Simulation summary

At the DFT-HSE06 level, an O vacancy near the interface of HfO2 on SiO2 on Si(001) (in amorphous HfO2, 3.6 Å away from interface 3, which is the second interface between SiO2 and HfO2, with 3 bonds to Hf) (remark: one site in one model; a metastable level; this method missed its lab check) shows an optical (vertical) transition level ε_opt(+1→0) above the valence band edge of Si of 1.39 eV, a reorganisation energy released in charge state 0 after vertical charge transition from +1 of 0.87 eV and a mass-weighted atomic displacement on charge capture or emission, ΔQ (+1/0) of 4.3 amu^½ Å.
At the DFT-HSE06 level, O interstitial close to the Si(001)/Si4O5N2 interface (0.1 Å deep in the amorphous Si4O5N2 measured from interface #1, number of Si bonds 2 for charge 0 e and 2 for charge -2 e) (remark: one site in one model; a metastable level; its rebonding leaves an atom further out short of a bond; this method missed its lab check) shows an optical (vertical) transition level ε_opt(-1→-2) above the valence band edge of Si of 1.03 eV, a reorganisation energy released in charge state -2 after vertical charge transition from -1 of 0.35 eV and a mass-weighted atomic displacement on charge capture or emission, ΔQ (-1/-2) of 2.4 amu^½ Å.